First-principles data

[r²SCAN+rVV10] freestanding (100)-oriented rutile SnO2 (P42/mnm) film 6 cation layers thick, relaxed in-plane lattice parameters, as-cut surface areas, clean surfaces (remark: not checked against measurements): cation-plane spacing d(1–2), numbered from the outermost plane, mean of top and bottom = 2.401 Å, cation-plane spacing d(2–3), numbered from the outermost plane, mean of top and bottom = 2.381 Å, cation-plane spacing d(3–4), numbered from the outermost plane, mean of top and bottom = 2.381 Å
[transition-state theory on rev-vdW-DF2//r²SCAN+rVV10] bare Ru(0001), reaction [C4H9N]H* + Ru(EtCp)2 → [C4H9N]Ru(EtCp)* + EtCpH (Ru(EtCp)2 = bis(ethylcyclopentadienyl)ruthenium) at a full inhibitor layer of butylamine (bound by BuNH2 → C4H10N* + ½ H2; 2.5 per nm²), 1.57 nm² cell, gas at 10 Pa (remark: not checked against measurements; an unconfirmed saddle; with estimated vibrations): log10 of the forward rate constant from the adsorbed state (s⁻¹) at 250 °C = -10.9
[LC-ωPBE-D3(BJ)/SMD//B3LYP-D4] aqueous cleavage of the Si-O bond of Si(OPO(OH)2)(OSiH3)2-OSiH3 (a cluster model of SiO2) by HF with H3O⁺, associative mechanism, 3 additional explicit waters, preformed etchant complex at 1 mol/L (remark: this method missed its lab check): effective activation Gibbs energy at 25 °C (maximum rise above the lowest preceding minimum, reactants included) = 49.3 kJ/mol, log10 of the reaction rate per bond in 1/s from the Eyring equation at 25 °C with the preassociated etchant complex at 1 M = 4.2
[r²SCAN+rVV10] wurtzite GaN with In on 33.3% of the cation sites, (0001) film at +3% biaxial strain, one quasi-random Ga32In16N48 cell (remark: not checked against measurements): piezoelectrically stiffened longitudinal sound velocity along the c axis = 6.79 km s⁻¹
[ωB97X-D3(BJ)] gaseous Ta(OMe)5, name: pentamethoxotantalum: charge on the Ta atom from Hirshfeld population analysis (HPA) = 0.87 e, lowest net charge (Hirshfeld) on an individual methoxido ligand = -0.18 e, highest Hirshfeld charge on a methoxy ligand = -0.16 e
[PBE0-D3(BJ) on r²SCAN+rVV10 geometries] glassy HfO2, reaction Hf-O + H2 → Hf-H + H-O of one molecule with one Hf-O bond, attack at the Hf of one HfO8 unit, 2.2 Å bond taken as typical, leaving O shared by 3 Hf at 103° and 144° to this bond (remark: not checked against measurements; a learned potential made the glass; the search is unsure in glasses with a metal): pre-reactive complex energy relative to the separated reactants (free molecule and empty glass) = 0.30 eV
[CCSD(T)//ωB97X-D3(BJ)] gas-phase dissociative electron attachment e⁻ + Li(MeCp) → Li⁻ + MeCp (remark: not checked against measurements): reaction threshold energy from thermochemistry at 0 K = 2.94 eV
[one-shot HSE06 on r²SCAN+rVV10 orbitals and geometries] freestanding anatase (I41/amd) TiO2 (100) slab with 8 cation layers, nothing adsorbed on either face (remark: not checked against measurements; one-shot gaps come out too wide in this compound; the k-mesh can miss a band edge): Eea relative to the bulk conduction-band edge (mean of both sides) = 4.04 eV
[LC-ωPBE-D3(BJ)/SMD//B3LYP-D4] reaction of water with Si(OH)F2–CH2SiH3 (model compound for SiC or SiCO) that cleaves the Si–C linkage in aqueous solution, associative pathway in pure water, 3 extra explicit H2O (remark: this method missed its lab check): effective activation Gibbs energy at 25 °C (maximum rise above the lowest preceding minimum, reactants included) = 159.3 kJ/mol, lg(k/s⁻¹) per bond from Eyring theory in pure H2O at 25 °C = -15.1
[ωB97M-V//PBE0-D3(BJ)] the gas-phase reaction IrCl → Ir + Cl (remark: not checked against measurements; spin-orbit coupling is treated only roughly): ΔH_diss(298 K) of the bond = 339.4 kJ/mol, reaction free energy at 298 K and 1 bar = 309 kJ/mol, reaction free energy at 500 K and 1 bar = 288 kJ/mol, reaction free energy at 700 K and 1 bar = 266 kJ/mol
[HISS] hole-induced peroxide defect (self-trapped holes, net charge +2) in amorphous In-Ga-Zn oxide of atomic ratio In:Ga:Zn = 4:1:1, residing within a few Å of an O atom with states at the top of the valence band, original first shell: 2 Zn at 1.92 and 1.92 Å, 1 In at 2.04 Å (remark: a learned potential made the glass; not checked against measurements, and a related check on crystals missed; a single hole may be bound too weakly; one site in one model; includes a lasting rearrangement of the glass): effective two-electron correlation energy (U_eff) = -0.78 eV
[scalar-relativistic LDA] an isolated pair of neutral Se and Sb atoms, lowest electronic state found, head-on collision, by centre-of-mass energy (remark: not checked against measurements): r_min(E = 1 eV) = 1.821 Å, r_min(E = 3 eV) = 1.761 Å, r_min(E = 10 eV) = 1.627 Å, r_min(E = 30 eV) = 1.426 Å, r_min(E = 100 eV) = 1.152 Å, r_min(E = 300 eV) = 0.910 Å
[DD-PBE0] amorphous indium zinc oxide (In:Zn = 5:1 in atomic ratio) with interstitial hydrogen, average over samples (remark: a learned potential made the glass; not checked against measurements; some of its traps are shallow in r2SCAN, and may ionise in a larger cell): depth of the thermodynamic transition level ε(+1/-1) below the CBM, using the most stable site for each charge = -0.60 eV
[r2SCAN meta-GGA] Ta3N5 (Cmcm), interstitial As: nearest-neighbour As–N distance, charge state +3 = 1.90 Å, nearest-neighbour As–N distance, charge state +1 = 2.01 Å, nearest-neighbour As–N distance, charge state -1 = 2.04 Å
[CCSD(T)//ωB97X-D3(BJ)] gas-phase dissociative electron attachment e⁻ + ZnH(OiPr) → ZnH + OiPr⁻ (remark: not checked against measurements): reaction threshold energy from thermochemistry at 0 K = 2.23 eV
[ωB97M-V//ωB97X-D3(BJ)] gaseous InHI, name: hydridoiodoindium: In 5p character of the orbital vacated on vertical ionization = 31 %, In 5s character of the orbital vacated on vertical ionization = 28 %, I 5p character of the orbital vacated on vertical ionization = 21 %, H 1s character of the orbital vacated on vertical ionization = 14 %, fraction of the orbital vacated by vertical ionization not spanned by the occupied free-atom shells = 6 %, r_rms (ionized orbital, vertical ionization) = 2.1 Å